compound, space group, case, theory, cubic forces at classical thermal displacements percent of harmonic, four phonon percent of heat carrying phonons scattering, tunnelling percent of conductivity
Y2OS2, P21/c, at 600 K, r²SCAN, 21, 8, 20
Ca2MnRhO6, P21/m, at 300 K, r²SCAN+U, 16, 8, 8
ordered Ga₀.₅Al₀.₅P, "R3m, No. 160", calculated at 300 K, r²SCAN, 16, 6, 0.00
AgBi₅Se₈, "F4̄3m, No. 216", calculated at 300 K, r²SCAN+rVV10, 24, 10, 39